Calculated properties

Calculations on the (110) surface of NbW2Mo [Fm-3m] (4.5 Å film) with HSEsol+SOC yield an electron work function of 4.60 eV.